Relaxed structures from a DFT study of one Cs atom on free-standing monolayer 1H-NbS2 with two S vacancies, one in each face and as close as they can be

They can include metastable forms and reference structures, such as a clean host or a free molecule. Learned potentials proposed many of the starting structures, and made any amorphous part.

A slab (CsNb16S30), relaxed in rev-vdW-DF2:
47
Lattice="13.3287 0 0 -6.6643 11.543 0 0 0 17" pbc="T T F"
S 3.269 0.021 5.601
S 6.662 0 5.558
S 10.053 0.026 5.6
S 1.664 2.801 5.604
S 11.658 2.8 5.602
S 4.986 2.866 5.609
S 8.338 2.866 5.606
S -0.003 5.76 5.602
S 3.343 5.758 5.564
S 6.662 5.777 5.623
S 9.98 5.756 5.558
S -1.675 8.66 5.591
S 1.671 8.662 5.595
S 5.055 8.688 5.603
S 8.265 8.688 5.605
Nb 1.637 0.913 7.14
Nb 11.687 0.916 7.14
Nb -0.005 3.803 7.131
Nb 3.345 3.879 7.148
Nb 9.98 3.88 7.148
Nb -1.711 6.721 7.134
Nb 1.706 6.721 7.134
Nb -3.354 9.615 7.149
Nb -0.003 9.646 7.149
Nb 3.356 9.626 7.149
Nb 6.663 9.653 7.147
Nb 5.051 0.933 7.159
Nb 8.279 0.937 7.159
Nb 6.671 3.822 7.165
Nb 4.964 6.702 7.161
Nb 8.373 6.693 7.162
S 3.251 0.018 8.704
S 10.071 0.023 8.706
S 1.651 2.799 8.699
S 11.671 2.799 8.701
S 4.975 2.867 8.713
S 8.348 2.867 8.716
S -0.003 5.772 8.679
S 3.325 5.76 8.748
S 6.662 5.782 8.709
S -1.676 8.651 8.707
S 1.673 8.654 8.703
S 5.057 8.701 8.707
S 8.264 8.7 8.706
S 9.999 5.757 8.755
S -0.002 11.533 8.76
Cs -0.006 3.98 11.442

A slab (CsNb16S30), relaxed in rev-vdW-DF2:
47
Lattice="13.3287 0 0 -6.6643 11.543 0 0 0 17" pbc="T T F"
S 3.29 0.03 5.907
S 6.664 0.013 5.898
S 10.03 0.034 5.905
S 1.67 2.838 5.905
S 11.649 2.84 5.905
S 8.333 2.884 5.948
S -0.004 5.772 5.922
S 3.34 5.767 5.905
S 9.985 5.766 5.898
S -1.669 8.659 5.917
S 1.664 8.661 5.923
S 5.041 8.677 5.905
S 8.284 8.678 5.907
S 4.99 2.884 5.956
S 6.662 5.78 5.955
Nb 1.634 0.944 7.407
Nb 11.689 0.947 7.405
Nb 6.665 9.655 7.407
Nb 5.046 0.944 7.491
Nb 8.288 0.953 7.49
Nb -0.003 3.824 7.454
Nb 6.675 3.842 7.517
Nb 3.335 3.886 7.49
Nb 9.983 3.889 7.49
Nb -1.693 6.724 7.48
Nb 1.687 6.721 7.479
Nb 4.967 6.712 7.49
Nb 8.369 6.701 7.491
Nb -3.344 9.626 7.457
Nb -0.006 9.647 7.48
Nb 3.352 9.634 7.455
S 3.22 0.024 9.016
S 10.102 0.026 9.016
S 1.627 2.781 9.017
S 11.693 2.782 9.015
S 4.969 2.873 9.048
S -0.004 5.752 9.031
S 6.661 5.803 9.048
S -1.685 8.668 9.038
S 1.681 8.67 9.03
S 5.069 8.742 9.018
S 8.254 8.742 9.016
S 8.355 2.872 9.055
S -3.33 5.772 9.085
S 3.326 5.775 9.076
S 0 11.541 9.085
Cs 13.309 0 11.102

A slab (CsNb16S30), relaxed in rev-vdW-DF2:
47
Lattice="13.3287 0 0 -6.6643 11.543 0 0 0 17" pbc="T T F"
S 4.883 8.602 5.624
S 1.679 2.828 5.749
S 8.355 2.805 5.747
S 6.668 5.656 5.691
S 10.026 5.673 5.729
S -1.567 8.61 5.72
S -3.239 11.535 5.708
S 5.061 2.824 5.79
S 11.698 2.792 5.786
S 0.017 5.687 5.784
S 3.345 5.687 5.766
S 1.673 8.605 5.807
S 0.067 11.502 5.816
S 3.322 11.463 5.774
S -4.906 8.652 6.178
Nb 8.294 6.508 7.246
Nb 6.397 9.336 7.201
Nb 1.928 1.027 7.318
Nb 0.027 3.765 7.348
Nb 3.378 3.765 7.323
Nb 6.729 3.78 7.335
Nb 9.963 3.76 7.325
Nb 5.028 6.65 7.286
Nb -1.664 6.681 7.306
Nb 1.691 6.665 7.342
Nb -3.059 9.669 7.288
Nb 5.051 0.908 7.359
Nb 11.492 0.941 7.356
Nb 8.376 0.962 7.373
Nb 0.019 9.583 7.37
Nb 3.34 9.563 7.36
S -6.584 11.428 8.327
S 1.73 2.844 8.94
S 5.057 2.848 8.901
S 8.355 2.848 8.95
S 11.649 2.849 8.916
S -0.004 5.702 8.893
S 3.377 5.697 8.878
S 6.68 5.726 8.887
S 9.971 5.747 8.863
S 5.043 8.524 8.933
S -1.665 8.571 8.923
S 1.691 8.585 8.918
S -3.27 11.467 8.948
S 0.056 11.503 8.925
S 3.344 11.467 8.979
Cs -0.078 1.313 11.376

A slab (CsNb16S30), relaxed in rev-vdW-DF2:
47
Lattice="13.3287 0 0 -6.6643 11.543 0 0 0 17" pbc="T T F"
Cs 13.173 0.199 5.88
S 6.666 5.671 7.723
S 1.649 2.771 7.843
S 5.05 2.825 7.805
S 8.392 2.8 7.784
S 0.025 5.663 7.845
S 3.357 5.699 7.812
S 10.048 5.659 7.781
S -1.602 8.615 7.788
S -3.322 11.524 7.807
S 0.076 11.493 7.847
S 11.73 2.728 7.905
S 1.721 8.618 7.87
S 5.02 8.674 7.85
S 3.422 11.459 7.894
S -4.969 8.664 8.346
Nb 6.749 3.767 9.349
Nb 8.299 6.478 9.294
Nb 5.043 0.924 9.382
Nb 8.375 0.95 9.41
Nb 3.386 3.756 9.368
Nb 9.987 3.757 9.399
Nb 5.028 6.639 9.36
Nb -1.65 6.681 9.364
Nb 1.693 6.665 9.393
Nb 0.022 9.572 9.413
Nb -3.077 9.683 9.397
Nb 1.924 1.048 9.534
Nb 0.04 3.764 9.459
Nb 3.369 9.561 9.483
Nb 11.536 0.93 9.592
Nb 6.431 9.394 9.603
S -6.543 11.494 10.631
S 5.073 2.849 10.923
S 3.376 5.686 10.92
S 6.694 5.695 10.932
S 9.988 5.751 10.914
S 0.055 11.507 10.942
S 8.347 2.845 10.979
S 11.657 2.882 11.038
S 0.007 5.723 10.956
S -1.645 8.57 10.98
S 1.672 8.581 10.975
S 1.758 2.896 11.054
S 4.973 8.437 11.12
S -3.185 11.48 11.051
S 3.285 11.476 11.079

A slab (CsNb16S30), relaxed in rev-vdW-DF2:
47
Lattice="13.3287 0 0 -6.6643 11.543 0 0 0 17" pbc="T T F"
Cs 0.17 0.11 5.926
S 5.088 3.054 7.331
S 0.203 11.479 7.367
S 3.385 5.852 7.52
S -1.617 8.565 7.528
S 10.176 0.016 7.648
S 8.407 2.9 7.593
S 6.744 5.739 7.599
S 10.031 5.682 7.638
S 8.315 8.59 7.582
S 1.786 8.658 7.566
S 5.097 8.725 7.601
S -1.55 2.796 7.732
S 0.031 5.692 7.661
S 1.715 2.806 7.809
S -3.335 11.461 8.065
Nb 5.248 1.118 8.701
Nb 0.063 9.614 9.047
Nb 8.379 0.973 9.108
Nb 6.647 3.802 9.121
Nb 3.433 3.995 9.081
Nb 1.725 6.748 9.139
Nb 5.094 6.72 9.134
Nb -3.275 9.313 9.139
Nb 10.004 3.805 9.233
Nb -1.65 6.694 9.183
Nb 8.376 6.672 9.195
Nb 3.401 9.629 9.194
Nb 0.048 3.855 9.326
Nb 6.688 9.352 9.304
Nb 11.541 1.039 9.41
S 0.39 0.129 9.697
Nb 2.419 1.516 9.738
S 6.583 0.013 10.51
S 4.751 2.542 10.635
S 8.281 2.839 10.714
S 6.679 5.685 10.716
S 3.43 5.812 10.687
S -1.574 8.693 10.706
S 1.675 8.681 10.681
S -3.304 5.724 10.758
S 0.036 5.856 10.754
S -4.888 8.586 10.822
S 5.02 8.61 10.813
S 3.261 11.527 10.82
S -1.642 2.907 10.91
S 1.698 3.288 11.074
